[DD-r²SCAN] wurtzite gallium mononitride, Cd replacing Ga paired with a vacancy on the Ga sublattice, net magnetization 2 μB (q = +2), 1 μB (q = +1) (remark: the same atoms are lower as another defect): offset ΔQ of the potential energy curve minima for charge states +2 and +1 = 2.05 amu^½ Å, maximum displacement of any atom between the q = +2 and q = +1 geometries = 0.20 Å